DFT results

Within DFT (r2SCAN), Sr6GeO8 in Fm-3m is found to have a hole effective mass (harmonic mean over directions) of 1.333 m0 and a highest Γ-point phonon frequency of the simulation cell of 494.5 cm-1.
HfSc2N2 in R-3m, no. 166 was studied in DFT-PBEsol, where its lowest optical phonon frequency at Γ (imaginary shown as negative) equals 161.6 cm-1, its phonon resistivity ρph perpendicular to c at T = 300 K equals 22.49 uOhm cm, its phonon-limited resistivity along the c axis at 300 K equals 48.58 uOhm cm, its dimensionless electron–phonon coupling λel-ph equals 0.184 and its mean free path of electrons at 300 K equals 11.20 nm.
Within BLYP, Li3SbS4 (lithium thioantimonate) in I-42m, no. 121 is found to have an atomic volume of 23.7 Å^3/atom.
KCsS in R-3m, no. 166 was studied in PBEsol+D3(BJ), where its hole effective mass (harmonic mean over directions) equals 2.761 m0.